DFT results

the RuTa–a-HfO2 interface was studied in r2SCAN (remark: a learned potential made the glass), where its work function of the parted electrode equals 4.11 eV and its unrelaxed work of separation equals 3.19 J/m².
Within r2SCAN, the Hf3Mn–a-Al2O3 interface (remark: a learned potential made the glass) is found to have a work function of the parted electrode of 3.44 eV and a unrelaxed work of separation of 3.67 J/m².
Within r2SCAN, the Pt3Fe–a-Al2O3 interface (remark: a learned potential made the glass) is found to have a work function of the parted electrode of 5.21 eV and a unrelaxed work of separation of 1.42 J/m².
Within r2SCAN, Al3Hf on amorphous HfSiO4 (remark: a learned potential made the glass) is found to have a work function of the parted electrode of 4.15 eV and a unrelaxed work of separation of 1.13 J/m².
the V3Pd–a-ZrO2 interface was studied in r2SCAN (remark: a learned potential made the glass), where its work function of the parted electrode equals 4.01 eV and its unrelaxed work of separation equals 3.17 J/m².
Within r2SCAN, Zn3Al on amorphous Al2O3 (remark: a learned potential made the glass) is found to have a work function of the parted electrode of 4.18 eV and a unrelaxed work of separation of 0.865 J/m².
Within r2SCAN, AuMg on amorphous Al2O3 (remark: a learned potential made the glass) is found to have a work function of the parted electrode of 3.42 eV and a unrelaxed work of separation of 1.53 J/m².
the Bi3Co–a-ZrO2 interface was studied in r2SCAN (remark: a learned potential made the glass), where its work function of the parted electrode equals 4.05 eV and its unrelaxed work of separation equals 0.161 J/m².
the Hf3Bi–a-Al2O3 interface was studied in r2SCAN (remark: a learned potential made the glass), where its work function of the parted electrode equals 3.74 eV and its unrelaxed work of separation equals 1.44 J/m².
Within r2SCAN, NiTi on amorphous ZrO2 (remark: a learned potential made the glass) is found to have a work function of the parted electrode of 3.55 eV and a unrelaxed work of separation of 3.80 J/m².
Within r2SCAN, the V3Bi–a-HfSiO4 interface (remark: a learned potential made the glass) is found to have a work function of the parted electrode of 4.21 eV and a unrelaxed work of separation of 0.277 J/m².
the Mo3Mn–a-Al2O3 interface was studied in r2SCAN (remark: a learned potential made the glass), where its work function of the parted electrode equals 3.99 eV and its unrelaxed work of separation equals 2.30 J/m².